Calculated properties

r2SCAN+rVV10 with HSE06 band edges gives the tetragonal ZnGa2S4(100)/trigonal BaSb2O6(10-12) heterojunction a barrier height for holes going from ZnGa2S4 to BaSb2O6 of 0.816 eV and a barrier height for electrons going from BaSb2O6 to ZnGa2S4 of -0.476 eV. r2SCAN+rVV10 with HSE06 band edges predicts that the cubic Ca3SnO(110)/cubic Ge(110) heterojunction has a barrier height for holes going from Ca3SnO to Ge of 0.356 eV and a barrier height for electrons going from Ge to Ca3SnO of -0.0745 eV.